PBE+D3(BJ) run on InS, freestanding sheet finished: E_vac − E_CBM = 4.54 eV